Calculated properties

Q: What does PBEsol on rescaled r²SCAN geometries give for one additional B atom incorporated in an amorphous Ti$_{42}$Si$_8$N$_{50}$ matrix (in one cell, at the most stable site, with nearby atoms N 1.43, N 1.46, Si 2.06, Ti 2.39, Ti 2.76 Å away, without zero-point energy) (remark: not checked against measurements; a most stable site has a host atom moved to another place, and a lower one may have been missed; a learned potential made the glass)?
A: The solution energy at the most stable site (per atom, from α-rhombohedral B) is -0.81 eV.

Task: estimate the PBEsol on rescaled r²SCAN geometries result for one additional B atom incorporated in an amorphous Ru$_{50}$Ta$_{50}$ matrix (in one cell, at the most stable site, with nearby atoms Ru 2.09, Ru 2.12, Ru 2.13, Ta 2.36, Ru 2.44, Ta 2.47, Ta 2.54, Ta 2.81 Å away, without zero-point energy) (remark: not checked against measurements; a learned potential made the glass).
Answer: solution energy at the most stable site (per atom, from α-rhombohedral B) -1.33 eV

Task: estimate the r²SCAN result for one additional Cl atom incorporated in an amorphous Ta$_4$N$_5$ matrix (in one cell, at the most stable site, with nearby atoms Ta 2.41, Ta 2.74, Ta 2.81, Ta 2.99 Å away, without zero-point energy) (remark: not checked against measurements; a most stable site has a host atom moved to another place, and a lower one may have been missed; a learned potential made the glass).
Answer: solution energy at the most stable site (per atom, from Cl2 gas) -1.77 eV

Task: estimate the RPBE on rescaled r²SCAN geometries result for one additional F atom incorporated in an amorphous Ru$_{80}$P$_{20}$ matrix (in one cell, at the most stable site, with nearby atoms Ru 2.13, Ru 2.17, Ru 2.20, Ru 2.48, Ru 2.71 Å away, without zero-point energy) (remark: not checked against measurements; a learned potential made the glass).
Answer: solution energy at the most stable site (per atom, from F2 gas) 0.05 eV